monoclinic ZrO2 (P2_1/c, No. 14), hydrogen–hydrogen defect pair (H_i–H_i), charge -1, spin 1/2, about C1 symmetry, nucleus: Zr with 7 O at 2.04 to 2.31 Å, 4.01 Å from the atom with the most spin
functional: DD-PBE0 on HSE06 geometries
remark: not checked against measurements; this charge is never the stable one
⁹¹Zr quadrupole coupling constant CQ: -27.1 MHz